Simulation summary

LuInO2 (R3m) by hybrid DFT (HSE06) -> calculated minimum vertical gap between the valence and conduction bands 1.45 eV
MoSb2O6 (Fmm2) by DFT (r2SCAN) -> magnetic moment 0.00 Bohr magnetons per atom
URuGe (Pnma) by DFT (r2SCAN) -> average volume per atom 18.8 Å³ per atom
NaAlI4 (I-4) by r²SCAN+rVV10 -> E_f -0.97 eV/atom
2H-TaSe2 (P63/mmc) by DFT (r2SCAN) -> calculated density 8.01 g/cm3, electronic DOS g(EF) 0.43 per eV per atom [observed: density = 8.66 g/cm³ (2H)]
Te3O8 (C2) by r²SCAN+rVV10 -> E_f -1.03 eV/atom
HfTaB2P (P3m1) by DFT (r2SCAN) -> net transport spin polarization along the majority-spin direction 0.0 %
CuI (P-3m1) by r²SCAN+D4 -> minimum splitting between the top two valence bands near the VBM 0.00 eV, hole effective mass in the lightest direction 2.00 m_e, maximum eigenvalue of the hole effective-mass tensor 3.34 m_e, energy separation to the next band at the valence band maximum 0.00 eV, average in-plane hole effective mass 2.00 m_e [observed: CuI (F-43m): hole mass = 1.4 m_e (from emission band temperature shift, exciton-electron collision emission)]
CaAuBi (F-43m) by DFT (r2SCAN) -> magnetic moment 0.00 Bohr magnetons per atom
orthorhombic CdP2 by r²SCAN+rVV10 -> calculated Kane energy EP of the lowest direct interband transition 0.07 eV
CaZn2Al2 (I4/mmm) by DFT (r2SCAN) -> phonon-limited resistivity at 300 K along the most conductive direction (r2SCAN) 7.88 μΩ·cm, r2SCAN electrical resistivity anisotropy ratio (max/min) 1.31, phonon-limited resistivity at 77 K from the Ziman formula (r2SCAN) 1.12 μΩ·cm, temperature coefficient of the phonon-limited resistivity at 300 K in r2SCAN 0.377 % per K, electron transport lifetime τtr at 300 K (Drude model, r2SCAN) 14.1 fs, plasma energy ħω_p (r2SCAN) 6.37 eV
V2ZnC MAX phase by DFT (r2SCAN) -> magnetic moment 0.00 Bohr magnetons per atom
ThCo2B2 (I4/mmm) by DFT-PBEsol -> minimum eigenvalue of the electron-phonon resistivity tensor ρe-ph at 300 K 6.08 μΩ·cm, resistivity anisotropy ρ_max/ρ_min 3.21, resistivity due to phonon scattering at 77 K, calculated with Ziman's formula 1.56 μΩ·cm, temperature coefficient of the phonon-limited resistivity at 300 K 0.40 % per K, Drude transport lifetime τtr at T = 300 K 23.5 fs, Drude plasma frequency ωp from PBEsol 4.30 eV
BiHg3S4Cl (P6_3mc) by DFT (r2SCAN) -> average volume per atom 26.0 Å³ per atom
CdSb (Immm) by DFT (r2SCAN) -> calculated density 7.56 g/cm3, energy above the convex hull of competing phases 145 meV/atom, cohesive energy Ec 1.77 eV/atom, electronic DOS g(EF) 0.46 per eV per atom [observed: CdSb (Pbca): density = 6.72 g/cm³]
orthorhombic perovskite RbNbO3 by DFT (r2SCAN) -> magnetic moment 0.00 Bohr magnetons per atom